formula	system	theory	remark	result
non-crystalline In$_{2}$O$_{3}$	In atom (bonded to 5 O and 1 H; to 6 O without the defect; 2.04 Å from the defect) at interstitial H (charge -1; as H on metal; nearest metals In at 1.9 Å, In at 2.0 Å, In at 2.8 Å, In at 3.0 Å and In at 3.3 Å)	LAK on r2SCAN geometries	such values missed their lab check, which had only other elements; a learned potential made the glass; usually not the lowest form at this charge	¹¹⁵In C_Q -209 MHz
amorphous indium gallium oxide with an atomic In:Ga ratio of 2:1	In atom (bonded to 5 O; to 6 O without the defect; 3.32 Å from the defect) at interstitial H (charge -1; as H on metal; nearest metals In at 1.7 Å, In at 2.7 Å, In at 2.9 Å, In at 3.3 Å and In at 3.4 Å)	DFT-r2SCAN	such values missed their lab check, which had only other elements; a learned potential made the glass; usually not the lowest form at this charge; includes a lasting rearrangement of the glass	¹¹⁵In C_Q 314 MHz; electric field gradient asymmetry parameter 0.47
amorphous indium zinc oxide with an atomic In:Zn ratio of 2:1	In atom (bonded to 5 O at 2.09 to 2.24 Å), defect-free, quenched sample 6	r2SCAN with semicore states	such values missed their lab check, which had only other elements; a learned potential made the glass	¹¹⁵In C_Q 182 MHz
amorphous indium gallium oxide with an atomic In:Ga ratio of 3:1	In atom (bonded to 5 O at 2.09 to 2.23 Å), defect-free, quenched sample 5	LAK on r2SCAN geometries	such values missed their lab check, which had only other elements; a learned potential made the glass	¹¹⁵In C_Q 120 MHz